[r2SCAN meta-GGA] amorphous In-Ga oxide (In:Ga = 1:5), O atom (bonded to 4 Ga; to 3 Ga without the defect; 3.55 Å from the defect) at interstitial H (charge -1; as a hydroxyl; nearest metals Ga at 2.4 Å, Ga at 2.6 Å, Ga at 2.7 Å, Ga at 2.7 Å and Ga at 2.8 Å) (remark: not checked against measurements; a learned potential made the glass; metals trap two of the electrons, and in HSE06 such forms are almost never as stable as charge +1; without the cell's charged background, about 0.2 eV higher per unit of positive charge; with the core hole its sign may differ): initial-state O 1s core-level binding energy shift relative to the O average in the defect-free film = 0.77 eV, O 1s binding energy shift in the initial-state approximation, relative to the same atom without the defect = 0.77 eV
[r2SCAN meta-GGA] amorphous Ga-Zn oxide (Ga:Zn = 2:1), O atom (bonded to 2 Ga and 2 Zn; 3.07 Å from the defect) at an O vacancy (charge 0; the missing O was bonded to 2 Ga and 1 Zn; nearest metals Zn at 1.3 Å, Ga at 1.6 Å, Ga at 2.8 Å, Ga at 3.2 Å and Ga at 3.5 Å) (remark: not checked against measurements; a learned potential made the glass; includes a lasting rearrangement of the glass; with the core hole its sign may differ): initial-state O 1s core-level binding energy shift relative to the O average in the defect-free film = 0.47 eV, O 1s binding energy shift in the initial-state approximation, relative to the same atom without the defect = -0.25 eV
[r2SCAN meta-GGA] amorphous In-Ga-Zn oxide (In:Ga:Zn = 2:1:3), O atom (bonded to 2 In and 2 Zn; 3.22 Å from the defect) at an O vacancy holding one H (charge -1; as H on metal; the missing O was bonded to 1 Ga and 3 Zn; nearest metals Ga at 1.8 Å, Zn at 1.9 Å, Zn at 2.5 Å, Zn at 2.9 Å and Zn at 3.3 Å) (remark: not checked against measurements; a learned potential made the glass; it may ionize in a larger cell; metals trap two of the electrons, and in HSE06 such forms are almost never as stable as charge +1; without the cell's charged background, about 0.2 eV higher per unit of positive charge; with the core hole its sign may differ): initial-state O 1s core-level binding energy shift relative to the O average in the defect-free film = -0.34 eV, O 1s binding energy shift in the initial-state approximation, relative to the same atom without the defect = 0.00 eV
[r2SCAN meta-GGA] a-InZnO (In:Zn = 5:1), O atom (bonded to 3 In and 1 Zn; 2.69 Å from the defect) at two interstitial H from a split H2 (charge 0; as one H on metal and a hydroxyl; the metals nearest to either H are In at 1.8 Å, Zn at 2.3 Å, Zn at 2.4 Å, In at 2.8 Å and In at 2.8 Å) (remark: not checked against measurements; a learned potential made the glass; with the core hole its sign may differ): initial-state O 1s core-level binding energy shift relative to the O average in the defect-free film = -0.45 eV, O 1s binding energy shift in the initial-state approximation, relative to the same atom without the defect = -0.57 eV
[r2SCAN meta-GGA] amorphous multicomponent oxide with In, Ga and Zn cations in a mole ratio of 1:4:1, O atom (bonded to 2 In and 2 Ga; 3.06 Å from the defect) at an O vacancy holding one H (charge +1; as H on metal; the missing O was bonded to 2 Ga and 1 Zn; nearest metals Ga at 1.9 Å, Ga at 1.9 Å, Zn at 2.3 Å, Zn at 3.6 Å and Zn at 3.7 Å) (remark: not checked against measurements; a learned potential made the glass; without the cell's charged background, about 0.2 eV higher per unit of positive charge; with the core hole its sign may differ): initial-state O 1s core-level binding energy shift relative to the O average in the defect-free film = 0.85 eV, O 1s binding energy shift in the initial-state approximation, relative to the same atom without the defect = 0.21 eV
[r2SCAN meta-GGA] a-GaZnO (Ga:Zn = 1:1), O atom (bonded to 3 Zn; 3.15 Å from the defect) at an O vacancy (charge 0; the missing O was bonded to 1 Ga and 2 Zn; nearest metals Ga at 1.5 Å, Zn at 1.6 Å, Zn at 1.8 Å, Zn at 2.9 Å and Zn at 3.8 Å) (remark: not checked against measurements; a learned potential made the glass; with the core hole its sign may differ): initial-state O 1s core-level binding energy shift relative to the O average in the defect-free film = -0.67 eV, O 1s binding energy shift in the initial-state approximation, relative to the same atom without the defect = 0.13 eV
[r2SCAN meta-GGA] amorphous In-Zn oxide (In:Zn = 1:3), O atom (bonded to 1 In and 3 Zn; 3.39 Å from the defect) at an O vacancy with one H 3.7 Å away (charge -1; as H on metal; the missing O was bonded to 4 Zn; the metals nearest to the vacant site are Zn at 1.3 Å, Zn at 1.7 Å, Zn at 1.7 Å, Zn at 2.8 Å and In at 3.3 Å) (remark: not checked against measurements; a learned potential made the glass; it may ionize in a larger cell; metals trap two of the electrons, and in HSE06 such forms are almost never as stable as charge +1; includes a lasting rearrangement of the glass; without the cell's charged background, about 0.2 eV higher per unit of positive charge; with the core hole its sign may differ): initial-state O 1s core-level binding energy shift relative to the O average in the defect-free film = 0.16 eV, O 1s binding energy shift in the initial-state approximation, relative to the same atom without the defect = 0.12 eV
[r2SCAN meta-GGA] a-InZnO (In:Zn = 2:1), O atom (bonded to 3 In; 3.57 Å from the defect) at an O vacancy holding two H (charge +2; as one H on metal and a hydroxyl; the missing O was bonded to 4 In; nearest metals In at 1.9 Å, In at 2.0 Å, In at 2.4 Å, In at 2.6 Å and In at 3.3 Å) (remark: not checked against measurements; a learned potential made the glass; includes a lasting rearrangement of the glass; without the cell's charged background, about 0.2 eV higher per unit of positive charge; with the core hole its sign may differ): initial-state O 1s core-level binding energy shift relative to the O average in the defect-free film = 0.41 eV, O 1s binding energy shift in the initial-state approximation, relative to the same atom without the defect = -0.02 eV
[r2SCAN meta-GGA] a-InGaO (In:Ga = 3:1), O atom (bonded to 4 In; 2.93 Å from the defect) at interstitial H (charge -1; as H on metal; nearest metals In at 1.8 Å, In at 1.9 Å, In at 3.0 Å, In at 3.1 Å and In at 3.1 Å) (remark: not checked against measurements; a learned potential made the glass; usually not the lowest form at this charge; without the cell's charged background, about 0.2 eV higher per unit of positive charge; with the core hole its sign may differ): initial-state O 1s core-level binding energy shift relative to the O average in the defect-free film = -0.35 eV, O 1s binding energy shift in the initial-state approximation, relative to the same atom without the defect = -0.17 eV
[r2SCAN meta-GGA] amorphous InGaZnO4 (cooled at 3 K/ps), O atom (of a hydroxyl; neighbours Ga at 1.95 Å (which has 5 O), In at 2.12 Å (6 O); H at 0.982 Å; 0.98 Å from the defect) at interstitial H (charge +1; as a hydroxyl; nearest metals Ga at 2.3 Å, Ga at 2.6 Å, In at 2.8 Å, Zn at 2.9 Å and In at 3.0 Å) (remark: not checked against measurements; a learned potential made the glass; includes a lasting rearrangement of the glass; without the cell's charged background, about 0.2 eV higher per unit of positive charge; with the core hole its sign may differ): initial-state O 1s core-level binding energy shift relative to the O average in the defect-free film = 0.11 eV, O 1s binding energy shift in the initial-state approximation, relative to the same atom without the defect = 0.75 eV
[r2SCAN meta-GGA] amorphous Ga-Zn oxide (Ga:Zn = 5:1), O atom (bonded to 3 Ga; 2.90 Å from the defect) at an O vacancy with one H 2.2 Å away (charge -1; as H on metal; the missing O was bonded to 2 Ga and 1 Zn; the metals nearest to the vacant site are Ga at 1.4 Å, Ga at 1.6 Å, Zn at 2.4 Å, Ga at 2.7 Å and Zn at 3.1 Å) (remark: not checked against measurements; a learned potential made the glass; metals trap two of the electrons; without the cell's charged background, about 0.2 eV higher per unit of positive charge; with the core hole its sign may differ): initial-state O 1s core-level binding energy shift relative to the O average in the defect-free film = 0.12 eV, O 1s binding energy shift in the initial-state approximation, relative to the same atom without the defect = 0.01 eV
[r2SCAN meta-GGA] a-InGaO (In:Ga = 1:1), O atom (bonded to 3 In and 1 Ga; 2.77 Å from the defect) at an O vacancy with one H 3.0 Å away (charge +1; as H on metal; the missing O was bonded to 2 In and 2 Ga; the metals nearest to the vacant site are In at 2.2 Å, Ga at 2.4 Å, Ga at 2.4 Å, In at 2.8 Å and Ga at 3.4 Å) (remark: not checked against measurements; a learned potential made the glass; without the cell's charged background, about 0.2 eV higher per unit of positive charge; with the core hole its sign may differ): initial-state O 1s core-level binding energy shift relative to the O average in the defect-free film = -0.40 eV, O 1s binding energy shift in the initial-state approximation, relative to the same atom without the defect = -0.08 eV
[r2SCAN meta-GGA] a-InGaO (In:Ga = 1:2), O atom (bonded to 3 Ga; 3.39 Å from the defect) at interstitial H (charge +1; as a hydroxyl; nearest metals Ga at 2.6 Å, Ga at 2.6 Å, Ga at 2.7 Å, Ga at 3.1 Å and In at 3.3 Å) (remark: not checked against measurements; a learned potential made the glass; includes a lasting rearrangement of the glass; without the cell's charged background, about 0.2 eV higher per unit of positive charge; with the core hole its sign may differ): initial-state O 1s core-level binding energy shift relative to the O average in the defect-free film = -0.19 eV, O 1s binding energy shift in the initial-state approximation, relative to the same atom without the defect = 0.08 eV
[r2SCAN meta-GGA] amorphous In-Zn oxide (In:Zn = 1:5), O atom (bonded to 1 In and 3 Zn; to 1 In and 2 Zn without the defect; 2.95 Å from the defect) at an O vacancy holding two H (charge 0; as two H on metals; the missing O was bonded to 4 Zn; nearest metals Zn at 1.9 Å, Zn at 1.9 Å, Zn at 2.3 Å, Zn at 2.4 Å and Zn at 3.1 Å) (remark: not checked against measurements; a learned potential made the glass; with the core hole its sign may differ): initial-state O 1s core-level binding energy shift relative to the O average in the defect-free film = -0.17 eV, O 1s binding energy shift in the initial-state approximation, relative to the same atom without the defect = 0.20 eV
[r2SCAN meta-GGA] non-crystalline Ga₂O₃, O atom (bonded to 3 Ga; 2.70 Å from the defect) at an O vacancy with one H 2.5 Å away (charge -1; as H on metal; the missing O was bonded to 3 Ga; the metals nearest to the vacant site are Ga at 1.1 Å, Ga at 1.6 Å, Ga at 2.5 Å, Ga at 3.1 Å and Ga at 3.4 Å) (remark: not checked against measurements; a learned potential made the glass; metals trap two of the electrons; without the cell's charged background, about 0.2 eV higher per unit of positive charge; with the core hole its sign may differ): initial-state O 1s core-level binding energy shift relative to the O average in the defect-free film = 0.16 eV, O 1s binding energy shift in the initial-state approximation, relative to the same atom without the defect = 0.04 eV
[r2SCAN meta-GGA] amorphous multicomponent oxide with In, Ga and Zn cations in a mole ratio of 1:3:6, O atom (bonded to 1 Ga and 2 Zn; to 1 Ga and 3 Zn without the defect; 1.94 Å from the defect) at interstitial H (charge +1; as a hydroxyl; nearest metals Ga at 2.4 Å, Zn at 2.6 Å, Zn at 2.6 Å, Ga at 2.8 Å and Zn at 3.1 Å) (remark: not checked against measurements; a learned potential made the glass; without the cell's charged background, about 0.2 eV higher per unit of positive charge; with the core hole its sign may differ): initial-state O 1s core-level binding energy shift relative to the O average in the defect-free film = 0.39 eV, O 1s binding energy shift in the initial-state approximation, relative to the same atom without the defect = 0.04 eV
[r2SCAN meta-GGA] a-InGaO (In:Ga = 2:1), O atom (bonded to 2 In and 2 Ga; to 1 In and 2 Ga without the defect; 3.17 Å from the defect) at an O vacancy holding two H (charge +2; as one H on metal and a hydroxyl; the missing O was bonded to 2 In and 2 Ga; nearest metals Ga at 1.8 Å, Ga at 1.9 Å, In at 2.7 Å, In at 3.2 Å and Ga at 3.5 Å) (remark: not checked against measurements; a learned potential made the glass; includes a lasting rearrangement of the glass; without the cell's charged background, about 0.2 eV higher per unit of positive charge; with the core hole its sign may differ): initial-state O 1s core-level binding energy shift relative to the O average in the defect-free film = 0.41 eV, O 1s binding energy shift in the initial-state approximation, relative to the same atom without the defect = 0.07 eV
[r2SCAN meta-GGA] amorphous multicomponent oxide with In, Ga and Zn cations in a mole ratio of 1:1:2, O atom (bonded to 2 In, 1 Ga and 1 Zn; 3.41 Å from the defect) at interstitial H (charge -1; as a hydroxyl; nearest metals Zn at 2.4 Å, Zn at 2.5 Å, Zn at 2.6 Å, Zn at 2.7 Å and In at 2.8 Å) (remark: not checked against measurements; a learned potential made the glass; it may ionize in a larger cell; metals trap two of the electrons, and in HSE06 such forms are almost never as stable as charge +1; without the cell's charged background, about 0.2 eV higher per unit of positive charge; with the core hole its sign may differ): initial-state O 1s core-level binding energy shift relative to the O average in the defect-free film = -0.19 eV, O 1s binding energy shift in the initial-state approximation, relative to the same atom without the defect = -0.04 eV
[r2SCAN meta-GGA] amorphous multicomponent oxide with In, Ga and Zn cations in a mole ratio of 3:2:1, O atom (bonded to 1 In, 1 Ga and 1 Zn; 3.33 Å from the defect) at an O vacancy holding one H (charge -1; as H on metal; the missing O was bonded to 1 In, 2 Ga and 1 Zn; nearest metals Ga at 1.8 Å, Ga at 2.2 Å, In at 2.5 Å, Ga at 3.0 Å and Zn at 3.2 Å) (remark: not checked against measurements; a learned potential made the glass; it may ionize in a larger cell; metals trap two of the electrons, and in HSE06 such forms are almost never as stable as charge +1; includes a lasting rearrangement of the glass; without the cell's charged background, about 0.2 eV higher per unit of positive charge; with the core hole its sign may differ): initial-state O 1s core-level binding energy shift relative to the O average in the defect-free film = -0.39 eV, O 1s binding energy shift in the initial-state approximation, relative to the same atom without the defect = -0.02 eV
[r2SCAN meta-GGA] amorphous multicomponent oxide with In, Ga and Zn cations in a mole ratio of 4:1:1, O atom (neighbours Ga at 1.85 Å (which has 3 O), Ga at 1.85 Å (4 O), In at 2.24 Å (6 O); 2.82 Å from the defect) at interstitial H (charge -1; as H on metal; nearest metals Ga at 1.6 Å, In at 2.0 Å, In at 3.1 Å, In at 3.3 Å and In at 3.4 Å) (remark: not checked against measurements; a learned potential made the glass; usually not the lowest form at this charge; includes a lasting rearrangement of the glass; without the cell's charged background, about 0.2 eV higher per unit of positive charge; with the core hole its sign may differ): initial-state O 1s core-level binding energy shift relative to the O average in the defect-free film = 0.49 eV, O 1s binding energy shift in the initial-state approximation, relative to the same atom without the defect = 0.24 eV
[r2SCAN meta-GGA] non-crystalline In₂O₃, O atom (bonded to 4 In; 3.50 Å from the defect) at interstitial H (charge +1; as a hydroxyl; nearest metals In at 2.7 Å, In at 2.7 Å, In at 2.7 Å, In at 3.2 Å and In at 3.8 Å) (remark: not checked against measurements; a learned potential made the glass; the structure isn't a minimum in HSE06; without the cell's charged background, about 0.2 eV higher per unit of positive charge; with the core hole its sign may differ): initial-state O 1s core-level binding energy shift relative to the O average in the defect-free film = 0.05 eV, O 1s binding energy shift in the initial-state approximation, relative to the same atom without the defect = 0.07 eV
[r2SCAN meta-GGA] amorphous multicomponent oxide with In, Ga and Zn cations in a mole ratio of 2:3:1, O atom (bonded to 2 Ga and 1 Zn; 2.69 Å from the defect) at an O vacancy holding one H (charge -1; as H on metal; the missing O was bonded to 1 In and 2 Ga; nearest metals Ga at 1.7 Å, In at 1.8 Å, Ga at 2.1 Å, Ga at 3.0 Å and Ga at 3.5 Å) (remark: not checked against measurements; a learned potential made the glass; the structure isn't a minimum in HSE06; metals trap two of the electrons, and in HSE06 such forms are almost never as stable as charge +1; includes a lasting rearrangement of the glass; without the cell's charged background, about 0.2 eV higher per unit of positive charge; with the core hole its sign may differ): initial-state O 1s core-level binding energy shift relative to the O average in the defect-free film = 0.14 eV, O 1s binding energy shift in the initial-state approximation, relative to the same atom without the defect = -0.15 eV
[r2SCAN meta-GGA] amorphous Ga-Zn oxide (Ga:Zn = 1:5), O atom (bonded to 1 Ga and 2 Zn; 2.74 Å from the defect) at an O vacancy holding one H (charge -1; as H on metal; the missing O was bonded to 4 Zn; nearest metals Zn at 1.6 Å, Zn at 1.8 Å, Zn at 2.1 Å, Zn at 2.3 Å and Zn at 3.1 Å) (remark: not checked against measurements; a learned potential made the glass; it may ionize in a larger cell; metals trap two of the electrons, and in HSE06 such forms are almost never as stable as charge +1; without the cell's charged background, about 0.2 eV higher per unit of positive charge; with the core hole its sign may differ): initial-state O 1s core-level binding energy shift relative to the O average in the defect-free film = -0.35 eV, O 1s binding energy shift in the initial-state approximation, relative to the same atom without the defect = -0.14 eV
[r2SCAN meta-GGA] a-InZnO (In:Zn = 1:2), O atom (bonded to 3 In and 1 Zn; 3.86 Å from the defect) at interstitial H (charge -1; as H on metal; nearest metals Zn at 1.9 Å, In at 1.9 Å, Zn at 1.9 Å, Zn at 3.2 Å and Zn at 3.2 Å) (remark: not checked against measurements; a learned potential made the glass; usually not the lowest form at this charge; includes a lasting rearrangement of the glass; without the cell's charged background, about 0.2 eV higher per unit of positive charge; with the core hole its sign may differ): initial-state O 1s core-level binding energy shift relative to the O average in the defect-free film = -0.23 eV, O 1s binding energy shift in the initial-state approximation, relative to the same atom without the defect = -0.07 eV
[r2SCAN meta-GGA] amorphous multicomponent oxide with In, Ga and Zn cations in a mole ratio of 1:2:1, O atom (bonded to 3 Ga; 2.92 Å from the defect) at an O vacancy holding one H (charge +1; as H on metal; the missing O was bonded to 1 In and 2 Ga; nearest metals Ga at 1.9 Å, In at 2.1 Å, Ga at 2.4 Å, Zn at 2.8 Å and In at 3.6 Å) (remark: not checked against measurements; a learned potential made the glass; without the cell's charged background, about 0.2 eV higher per unit of positive charge; with the core hole its sign may differ): initial-state O 1s core-level binding energy shift relative to the O average in the defect-free film = 0.12 eV, O 1s binding energy shift in the initial-state approximation, relative to the same atom without the defect = 0.03 eV